First-principles data

When a Zn atom (bonded to 4 O; 3.29 Å from the defect) at interstitial H (charge +1; as a hydroxyl; nearest metals In at 2.6 Å, In at 2.7 Å, In at 3.0 Å, In at 3.1 Å and In at 3.1 Å) in amorphous In-Zn oxide (In:Zn = 2:1) is calculated with LAK on r²SCAN geometries (remark: such values missed their lab check; a learned potential made the glass; includes a lasting rearrangement of the glass), the QCC C_Q for Zn-67 is -32.3 MHz. When a Zn atom (bonded to 4 O at 1.96 to 2.01 Å) in amorphous In-Ga-Zn oxide (In:Ga:Zn = 2:1:3) (defect-free, quenched sample 7) is calculated with LAK on r²SCAN geometries (remark: such values missed their lab check; a learned potential made the glass), the QCC C_Q for Zn-67 is 24.5 MHz.